r²SCAN+rVV10 predicts that EtOH adsorbed on GaN(0001), with H on three in four of the top Ga atoms (not dissociated, surface concentration 0.95E14 cm-2) (remark: the slab has an unscreened polarization field) has an E$_{def}$,surf of 0.21 eV, a ΔE$_{def}$ of the adsorbate of 0.06 eV, an interaction energy between the deformed adsorbate and the deformed surface of -1.88 eV and a nonlocal dispersion contribution to the adsorption energy of -0.26 eV.
r²SCAN+rVV10 predicts that NiCp2 adsorbed on bare RuAl(110) (not dissociated, surface concentration 1.00E14 cm-2) (remark: partly dissociated, with a bond stretched by over 18%) has an E$_{def}$,surf of 0.48 eV, a ΔE$_{def}$ of the adsorbate of 5.06 eV and an interaction energy between the deformed adsorbate and the deformed surface of -9.00 eV.
r²SCAN+rVV10 gives Zr(NEtMe)4 adsorbed on α-cristobalite SiO2(101) with 4.9 F per nm² (not dissociated, surface concentration 0.61E14 cm-2) an E$_{def}$,surf of 0.01 eV, a ΔE$_{def}$ of the adsorbate of 0.06 eV, an interaction energy between the deformed adsorbate and the deformed surface of -0.78 eV and a nonlocal dispersion contribution to the adsorption energy of -0.58 eV.
r²SCAN+rVV10 predicts that EtSH adsorbed on bare monoclinic ZrO2(001) (not dissociated, surface concentration 0.93E14 cm-2) (remark: the surface is metastable, as it has a lower form; at best metastable, as a reacted form is lower in r2SCAN+rVV10) has an E$_{def}$,surf of 0.16 eV, a ΔE$_{def}$ of the adsorbate of 0.05 eV, an interaction energy between the deformed adsorbate and the deformed surface of -1.40 eV and a nonlocal dispersion contribution to the adsorption energy of -0.29 eV.
r²SCAN+rVV10 gives EtSH adsorbed on amorphous Ta2O5 with 4.7 OH per nm² (not dissociated, surface concentration 0.79E14 cm-2) (remark: one small patch, and a learned potential made the glass; the surface is metastable, as it has a lower form) an E$_{def}$,surf of 0.20 eV, a ΔE$_{def}$ of the adsorbate of 0.03 eV, an interaction energy between the deformed adsorbate and the deformed surface of -1.14 eV and a nonlocal dispersion contribution to the adsorption energy of -0.37 eV.
r²SCAN+rVV10 predicts that SiH$_{3}$(NiPr$_{2}$) on Ge(100)-(2×1) bearing an OH–H pair on every dimer in the same-side (non-alternating) arrangement along the row (not dissociated, surface concentration 0.78E14 cm-2) (remark: at best metastable, as a reacted form is lower in r2SCAN+rVV10) has an E$_{def}$,surf of 0.09 eV, a ΔE$_{def}$ of the adsorbate of 0.06 eV, an interaction energy between the deformed adsorbate and the deformed surface of -0.90 eV and a nonlocal dispersion contribution to the adsorption energy of -0.44 eV.
r²SCAN+rVV10 gives SiH$_{2}$I$_{2}$ on chlorinated rutile TiO$_{2}$(110) (2.6 terminal Cl and 2.6 bridging Cl per nm²) (not dissociated, surface concentration 0.87E14 cm-2) an E$_{def}$,surf of 0.11 eV, a ΔE$_{def}$ of the adsorbate of 0.02 eV, an interaction energy between the deformed adsorbate and the deformed surface of -0.94 eV, a nonlocal dispersion contribution to the adsorption energy of -0.52 eV, a change in zero-point vibrational energy on adsorption of 0.02 eV and a highest harmonic wavenumber of the adsorbate of 2298 1/cm.
r²SCAN+rVV10 gives SiH$_{3}$(NiPr$_{2}$) on Cl-terminated Si(111), all top-layer Si dangling bonds capped by Cl (not dissociated, surface concentration 0.87E14 cm-2) (remark: the gap nearly closes, so it's sensitive to the cell and method) an E$_{def}$,surf of 0.00 eV, a ΔE$_{def}$ of the adsorbate of 0.00 eV, an interaction energy between the deformed adsorbate and the deformed surface of -0.43 eV and a nonlocal dispersion contribution to the adsorption energy of -0.33 eV.